First-principles data

[r²SCAN+rVV10] BaBSe₃ [P2₁/c]: electron mass (along b) = 0.40 m_e, electron mass (at 16° from a) = 3.4 m_e, electron mass (at 16° from the normal to the ab plane) = 11 m_e
[r2SCAN] Au8Zn2Ga [C2/m]: computed band gap with spin-orbit coupling = 0.00 eV